First-principles data

We ran HISS on rhombohedral Al4ZnAs4S (space group R3m) and found that its calculated E_gap is 2.42 eV.
We ran HSE06 on cubic ZnCuPtHf (space group F-43m) and found that its calculated E_gap is 0.00 eV.
We ran r²SCAN on rhombohedral Y3N2 (space group R-3m) (at the lattice parameters of Sc3N2) and found that its calculated E_gap is 0.00 eV.
We ran HSE06 on Au2NiIn (space group I-4m2) (on the lattice of Au2AgIn) and found that its calculated E_gap is 0.00 eV.
We ran HSE06 on tetragonal In4ScN5 (space group I-4m2) and found that its calculated E_gap is 1.13 eV.
When monoclinic Al2HgSe2 (space group C2/m) is calculated with mTASK, the calculated E_gap is 2.48 eV.
We ran PBEsol+SOC on Ru2Ni2GeSi (space group P4mm) and found that its calculated E_gap is 0.00 eV.
We ran HISS on Cd8S2Te5Se (space group P1) and found that its calculated E_gap is 1.95 eV.
We ran MS1 on monoclinic GaInS2 (space group Cm) (at the lattice parameters of InGaSe2) and found that its calculated E_gap is 1.61 eV.
We ran evGW@r²SCAN on triclinic AsTeS2 (space group P1) and found that its calculated E_gap is 1.44 eV.
When monoclinic CdZnSr2O2Se2 (space group Cm) is calculated with LDA, the calculated E_gap is 1.48 eV.
We ran HSE06 on tetragonal PbLi2GeS4 (space group I-42m) and found that its calculated E_gap is 3.08 eV. As measured, it has a band gap of 2.41 eV (tetragonal).
We ran HSE06 on cubic Ni2SiO4 (space group Fd-3m) (+1.6% equibiaxial strain in (110), other strain components zero) and found that its calculated E_gap is 4.56 eV.
We ran HSE06 on tetragonal Ca2SbH (space group P4/nmm) and found that its calculated E_gap is 0.99 eV.
When monoclinic CuCl3 (space group C2/m) is calculated with PBEsol+D3(BJ), the calculated E_gap is 0.28 eV.
When tetragonal CoTi2 (space group I4/mmm) (at 8 GPa) is calculated with r²SCAN, the calculated E_gap is 0.00 eV. In experiments on CoTi2 (Fd-3m) at ambient pressure, the band gap is 0 eV (a metal, no gap).